- low-density a-InGaZnO4 (ρ = 5.53 g/cm³), O atom (bonded to 2 In and 1 Zn at 1.89 to 2.11 Å), quenched, defect-free, sample ID 8: r2SCAN with semicore states (remark: such values missed their lab check; a learned potential made the glass) ¹⁷O quadrupole coupling C_Q (eQV_zz/h) 4.11 MHz